DFT-r2SCAN gives GeZnSi2O6 (P3m1) a median energy of optical transitions of 6.952 eV.
DFT-r2SCAN gives tetragonal indium(II) telluride (I4/mcm) (+2.4% [001] uniaxial strain, lateral dimensions fixed) a median energy of optical transitions of 3.263 eV, an elastic strain energy of 3.270 meV atom⁻¹ and a σ (uniaxial, tension positive) of 1.328 GPa.
DFT-r2SCAN gives KAlSe2O8 (P-3m1) (at 8 GPa) a median energy of optical transitions of 11.69 eV.
DFT-PBEsol predicts that 18R-zinc(II) sulfide (R3m) has a median energy of optical transitions of 6.153 eV.
DFT-r2SCAN predicts that SeO3 (P-421c) has a median energy of optical transitions of 8.164 eV.
mBJ gives ScPbIO6 (P312) a median energy of optical transitions of 8.840 eV.
DFT-PBEsol predicts that ZnSe (I-43m) has a median energy of optical transitions of 5.095 eV.
SCAN gives germanium(IV) selenide (P41212) a median energy of optical transitions of 4.684 eV.
DFT-r2SCAN predicts that MgAu2F8 (I422) has a median energy of optical transitions of 7.046 eV.
r²SCAN+D3(BJ) gives InAlCl6 (C2) (+1.5% [100] uniaxial strain, lateral dimensions fixed) a median energy of optical transitions of 10.06 eV, an elastic strain energy of 0.675 meV atom⁻¹ and a σ (uniaxial, tension positive) of 0.838 GPa.
revTPSS predicts that Ba2BiTaO6 (R-3) (at 6 gigapascals) has a median energy of optical transitions of 6.769 eV.
DFT-r2SCAN gives Sc2S3 (Fddd) a median energy of optical transitions of 4.836 eV.
mBJ gives Mg4SSe2Te (C2) a median energy of optical transitions of 6.960 eV.
WC gives Sr4GeSeI2 (P2/m) a median energy of optical transitions of 2.474 eV.
DFT-r2SCAN gives K3SF (Pm-3m) a median energy of optical transitions of 6.542 eV.
DFT-r2SCAN predicts that CaCu2GeSe4 (I-4) has a median energy of optical transitions of 3.309 eV.